Simulation summary

ωB97X-D3(BJ) predicts that the gas-phase proton-transfer reaction Sn(CH3)4 + CH3CH2OH → Sn(CH3CH2O)(CH3)3 + CH4 has a Sn-O distance (new bond in the first product) of 1.98 Å, a Sn-O Mayer bond order (new bond in the first product) of 0.82, a Hirshfeld charge on the Sn in the first product of 0.58 e, a H-C distance (new bond in the second product) of 1.10 Å and a H-C Mayer bond order (new bond in the second product) of 1.00.
B3LYP-D4/C-PCM gives the intermediate in the aqueous cleavage of the Sn-O bond of Sn(CH3)(OH)2-OSn(OH)2CH3 (a cluster model of a tin-oxo resist) by NH3 (3 further explicit waters, etchant at 1 mol/L, a path on which the metal first binds the new group; at this point: with the bond whole and a new group other than water on the metal) a Sn-O distance (bond to the leaving group) of 2.168 Å, a Sn-N distance (new bond) of 2.300 Å and an angle between the new bond and the bond to the leaving group of 170 degrees.
B3LYP-D4/C-PCM predicts that the first transition state in the aqueous cleavage of the Sn-O bond of Sn(OH)3-OSn(OH)2CH3 (a cluster model of a tin-oxo resist) by HF (3 further explicit waters, etchant at 1 mol/L, a path on which the metal first binds the new group; at this point: Sn-F forms and H transfer) has a Sn-O distance (bond to the leaving group) of 2.158 Å, a magnitude of the imaginary frequency of 68 cm-1, a Sn-F distance (forming bond) of 3.096 Å and an angle between the forming bond and the bond to the leaving group of 74 degrees.